DFT results

DFT-r2SCAN run on Zn4Au3Cu [R-3m, rhombohedral] finished: formation energy = -0.18 eV atom⁻¹
DFT-r2SCAN run on pyrochlore Ru2In2O7 finished: K/μ = 2.31, longitudinal elastic wave velocity (vl) = 6.77 km s⁻¹, vt = 3.55 km s⁻¹, average sound velocity = 3.97 km s⁻¹, TD = 526 K, κ_min = 1.5 W m-1 K-1
DFT-r2SCAN run on Al4C2SeS [I-4, tetragonal] finished: occupied S 3p band center relative to the valence band maximum = -3.42 eV
DFT-HSE06 run on MoRb2F7 [Pmn2_1, orthorhombic] finished: calculated Eg (direct) = 2.25 eV
r2SCAN+rVV10 run on SnSr5Te6 [C2/m, monoclinic] finished: me* = 0.38 mₑ
DFT-r2SCAN run on ZrCeCa2As4 [P2/m, monoclinic] finished: average partial charge on calcium by Bader partitioning = 1.43 e, average partial charge on cerium by Bader partitioning = 1.64 e, average partial charge on zirconium by Bader partitioning = 1.85 e, average partial charge on arsenic by Bader partitioning = -1.59 e
r2SCAN+U run on VZnFrP6O18 [P1, triclinic] finished: avg. Bader vol. (Fr) = 43.1 Å^3, avg. Bader vol. (Zn) = 8.3 Å^3, avg. Bader vol. (V) = 8.0 Å^3, avg. Bader vol. (P) = 2.9 Å^3, avg. Bader vol. (O) = 16.6 Å^3
DFT-HSE06 run on RbTbTe4 [P4/nbm] (remark: 4f levels left out) finished: calculated bandgap = 0.69 eV
DFT-r2SCAN run on Sn3IrCa3 [C2/m, monoclinic] finished: Ir 5d PDOS per atom integrated over occupied states = 8.4, centre of gravity of the occupied Ir 5d states with respect to the Fermi energy = -2.24 eV, Sn 5s PDOS per atom integrated over occupied states = 1.6, centre of gravity of the occupied Sn 5s states with respect to the Fermi energy = -7.41 eV, Sn 5p PDOS per atom integrated over occupied states = 3.4, centre of gravity of the occupied Sn 5p states with respect to the Fermi energy = -2.28 eV
DFT-r2SCAN run on PdFeY4 [C2/c, monoclinic] finished: max. atomic-sphere spin moment ms = 2.36 Bohr magnetons
DFT-r2SCAN run on CsCl-type AlSc finished: ε2 at 0.5 eV excluding the intraband (Drude) term = 7.3, ε2 at 0.75 eV excluding the intraband (Drude) term = 12, ε2 at 1 eV excluding the intraband (Drude) term = 16, ε2 at 1.25 eV excluding the intraband (Drude) term = 22, ε2 at 1.5 eV excluding the intraband (Drude) term = 36, ε2 at 2 eV excluding the intraband (Drude) term = 31
r2SCAN+rVV10 run on Tl4GeSiS6 [P1, triclinic] finished: hole mass 9° off the a-axis = 0.56 mₑ, effective mass of holes at 20° to the ab-plane normal = 0.97 mₑ, mh* (11° from b*) = 3.6 mₑ
r2SCAN+rVV10 run on Ba8SbP3Br4 [R-3m, rhombohedral] finished: average partial charge on barium by Bader partitioning = 1.37 e, average partial charge on antimony by Bader partitioning = -1.80 e, average partial charge on phosphorus by Bader partitioning = -1.90 e, average partial charge on bromine by Bader partitioning = -0.85 e
DFT-r2SCAN run on SnAgTeS4 [Imma, orthorhombic] finished: Ag–S nearest-neighbor distance = 2.54 Å, Sn–S nearest-neighbor distance = 2.67 Å, Te–S nearest-neighbor distance = 2.67 Å
r2SCAN shifted to the HSE06 gap run on Ag3TlS2 [Pbcn, orthorhombic] finished: calculated absorption onset relative to the band gap = 0.13 eV, threshold energy for direct absorption of 10 per micrometer = 2.29 eV, α_dir(589 nm) = 5.0 per μm, ideal solar cell efficiency for a 0.5 μm thick absorber with direct absorption only = 26.6 %
DFT-r2SCAN run on PdPt2B [Pnma] finished: free-carrier plasma energy without interband screening = 4.49 eV, minimum Drude plasma frequency over polarization directions = 3.44 eV, energy of the lowest plasmon mode = 22.94 eV, quasi-static Q_LSPR (−ε1/ε2) at 633 nm = 0.28, absorptance averaged over the solar spectrum in the opaque limit = 37 %, T_lum (film thickness 10 nm) = 25 %
DFT-r2SCAN run on W5RuIr4 [P4/mmm], 99Ru Mössbauer spectrum finished: Ru isomer shift δ (vs. Ru metal) = 0.05 mm/s, nuclear quadrupole coupling constant of ruthenium = -0.02 mm/s, ruthenium electric field gradient (Vzz) = -0.20 ×10²¹ V/m², asymmetry parameter of the electric field gradient at Ru = 0.00
r2SCAN+rVV10 run on BaSrIr2Si2 [P4mm] finished: L* = 69, a* value = -2, b* coordinate in CIELAB colour space = 12, CIELAB chroma C* = 12
r2SCAN+rVV10 run on CuLaBaS3 [Pnma, orthorhombic] finished: Ba 5p PDOS per atom integrated over occupied states = 6.0, occupied Ba 5p band center relative to the valence band maximum = -12.97 eV, La 5d PDOS per atom integrated over occupied states = 1.9, La 4f PDOS per atom integrated over occupied states = 0.2, occupied La 4f band center relative to the valence band maximum = -1.88 eV, Cu 3d PDOS per atom integrated over occupied states = 9.7
DFT-r2SCAN run on Sc5Sb [Cmmm, orthorhombic] finished: ε2 at 3 eV excluding the intraband (Drude) term = 10, ε2 at 5 eV excluding the intraband (Drude) term = 7.2
DFT-r2SCAN run on CuSrP2 [Fmm2, orthorhombic] finished: L* = 65, a* value = 0.00, b* coordinate in CIELAB colour space = 4, CIELAB chroma C* = 4
DFT-r2SCAN run on Al7Ag2CaSr2 [R-3m, rhombohedral] finished: strontium 4d density of states at the Fermi energy per eV per strontium atom = 0.50, calcium 3d density of states at the Fermi energy per eV per calcium atom = 0.39, silver 4d density of states at the Fermi energy per eV per silver atom = 0.052, aluminum 3p density of states at the Fermi energy per eV per aluminum atom = 0.38
DFT-r2SCAN run on PdCuRbSe5 [P2_1/m, monoclinic] finished: average partial charge on rubidium by Bader partitioning = 0.82 e, average partial charge on copper by Bader partitioning = 0.42 e, average partial charge on palladium by Bader partitioning = 0.14 e, average partial charge on selenium by Bader partitioning = -0.28 e
DFT-r2SCAN run on AuAgF6 [R-3, rhombohedral] finished: stiffness matrix element C11 = 17.3 GPa, stiffness matrix element C12 = -3.3 GPa, stiffness matrix element C13 = 10.6 GPa, stiffness matrix element C33 = 26.7 GPa, stiffness matrix element C44 = 13.9 GPa, stiffness matrix element C14 = -8.0 GPa
DFT-r2SCAN run on B3 zinc oxide finished: G = 41.0 GPa, elastic modulus (E) = 113 GPa, Poisson coefficient = 0.37, mass density = 5.73 g/cc, inverse volume compressibility = 150 GPa, AU = 2.1 [lab value: ZnO (P63mc): Young's modulus 127 GPa, Poisson's ratio 0.34; ZnO (wurtzite, P63mc): shear modulus 43 GPa (single crystal, average computed from measured stiffnesses), bulk modulus 143.58 GPa (single crystal, 293 K, adiabatic, Hill average, ultrasonic pulse); ZnO (zincite, P63mc): density 5.68 g/cm³ (from specific gravity)]
r2SCAN shifted to the HSE06 gap run on AgAcO2 [P6_3/mmc, hexagonal] finished: refractive index n (λ → ∞) = 2.00, optical dielectric constant = 3.99, real part of the complex refractive index at 589 nm = 2.06, long-wavelength birefringence = 0.042, birefringence at 589 nm = 0.059, Abbe no. = 21
r2SCAN+rVV10 run on MgLuRbS3 [Cmcm, orthorhombic] finished: formation energy = -1.92 eV atom⁻¹
DFT-r2SCAN run on MoZn6 [Fm-3m] finished: average volume per atom = 15.8 Å³ per atom
r2SCAN+U shifted to the HSE06 gap run on Mn3FeSn2P6O24 [P1, triclinic] finished: calculated absorption onset relative to the band gap = 0.08 eV, threshold energy for direct absorption of 10 per micrometer = 1.57 eV, α_dir(589 nm) = 1.6 per μm, ideal solar cell efficiency for a 0.5 μm thick absorber with direct absorption only = 24.9 %
DFT-r2SCAN run on Ga6Zr5 [Cmmm, orthorhombic] finished: ε2 at 0.5 eV excluding the intraband (Drude) term = 42, ε2 at 0.75 eV excluding the intraband (Drude) term = 29, ε2 at 1 eV excluding the intraband (Drude) term = 23, ε2 at 1.25 eV excluding the intraband (Drude) term = 24, ε2 at 1.5 eV excluding the intraband (Drude) term = 22, ε2 at 2 eV excluding the intraband (Drude) term = 15
DFT-r2SCAN run on MgPt3S6O24 [R3, rhombohedral] finished: S–O nearest-neighbor distance = 1.45 Å, Pt–O nearest-neighbor distance = 1.99 Å, Mg–O nearest-neighbor distance = 2.09 Å
DFT-r2SCAN run on RuCoYB2 [I-4m2, tetragonal] finished: free-carrier plasma energy without interband screening = 2.72 eV, minimum Drude plasma frequency over polarization directions = 1.95 eV, energy of the lowest plasmon mode = 15.94 eV, absorptance averaged over the solar spectrum in the opaque limit = 51 %, T_lum (film thickness 10 nm) = 32 %, spectral width of the hyperbolic regime = 0.00 eV